Simulation summary

F-43m BeS(100) grown on I4/mcm BaTe2(112), lattice match 3
functional: r2SCAN+rVV10
interfacial work of separation: 0.899 J m⁻²
shortest nearest-neighbour distance across the interface: 2.39 Å
interface dipole: 0.950 eV

F-43m CdTe(110) grown on Fd-3m MgAl2O4(110)
functional: r2SCAN+rVV10
interfacial work of separation: 0.490 J m⁻²
shortest nearest-neighbour distance across the interface: 2.20 Å
interface dipole: 0.176 eV

P4/nmm BaZrN2(001) grown on Ia-3 Pr2O3(100)
functional: r2SCAN+rVV10
interfacial work of separation: 1.40 J m⁻²
shortest nearest-neighbour distance across the interface: 2.34 Å
interface dipole: 0.979 eV

I4/mmm TiH2(101) on C2/c BiVO4(11-1)
functional: r2SCAN+rVV10
remark: this method failed a lab check: work of separation
interfacial work of separation: 0.852 J m⁻²

Fdd2 PtF4(010) grown on Fm-3m RbF(100)
functional: r2SCAN+rVV10
interfacial work of separation: 0.388 J m⁻²
shortest nearest-neighbour distance across the interface: 2.83 Å
interface dipole: 3.01 eV

Pm-3m ErMg(110) on P42/mnm TiO2(110)
functional: r2SCAN+rVV10
remark: this method failed a lab check: work of separation
interfacial work of separation: 2.96 J m⁻²

Pm-3m MgPd(100) grown on Fm-3m Cu(100), lattice match 4
functional: r2SCAN+rVV10
interfacial work of separation: 3.04 J m⁻²
shortest nearest-neighbour distance across the interface: 2.37 Å
ΔΦ (film relative to the substrate): -0.174 eV

Ccce AuSn4(010) on F-43m ThNiSn(100)
functional: r2SCAN+rVV10
remark: this method failed a lab check: work of separation
interfacial work of separation: 1.78 J m⁻²

I4/mmm In(001) grown on P4/mmm SrNb4O6(001)
functional: r2SCAN+rVV10
interfacial work of separation: 0.915 J m⁻²
shortest nearest-neighbour distance across the interface: 3.06 Å
ΔΦ (film relative to the substrate): 2.24 eV

Im-3m V(100) on Pm-3m ScRh3(100)
functional: r2SCAN+rVV10
interfacial work of separation: 6.16 J m⁻²
shortest nearest-neighbour distance across the interface: 2.38 Å
ΔΦ (film relative to the substrate): -0.884 eV

I41/amd Sn(110) grown on Fd-3m ScNi2(111)
functional: r2SCAN+rVV10
interfacial work of separation: 2.74 J m⁻²
shortest nearest-neighbour distance across the interface: 2.42 Å
ΔΦ (film relative to the substrate): 0.763 eV

Cmcm YGe(010) grown on Fm-3m Cu(111)
functional: r2SCAN+rVV10
interfacial work of separation: 2.65 J m⁻²
shortest nearest-neighbour distance across the interface: 2.44 Å
ΔΦ (film relative to the substrate): -0.697 eV

Im-3m Na(100) grown on I4/mmm NbPd3(001), lattice match 3
functional: r2SCAN+rVV10
interfacial work of separation: 1.56 J m⁻²
shortest nearest-neighbour distance across the interface: 2.81 Å
ΔΦ (film relative to the substrate): -1.70 eV

R-3 ZnGeO3(0001) grown on R-3m SnSb2Te4(0001)
functional: r2SCAN+rVV10
interfacial work of separation: 0.438 J m⁻²
shortest nearest-neighbour distance across the interface: 2.90 Å
interface dipole: 0.640 eV

Pnma InSbS3(001) on Fm-3m Na2S(111)
functional: r2SCAN+rVV10
interfacial work of separation: 0.278 J m⁻²
shortest nearest-neighbour distance across the interface: 2.67 Å
interface dipole: 1.62 eV

P-62m NaO(10-10) grown on P2/c InNbO4(110)
functional: r2SCAN+rVV10
interfacial work of separation: 1.43 J m⁻²
shortest nearest-neighbour distance across the interface: 2.11 Å
interface dipole: -0.443 eV